orthorhombic NbMo [Cmmm], +1.5% biaxial strain in the (100) plane; PBE (remark: without LO-TO splitting); ω_max(Γ) 227 1/cm
InGaN2 [P-4m2]; PBE (remark: without LO-TO splitting); ω_max(Γ) 588 1/cm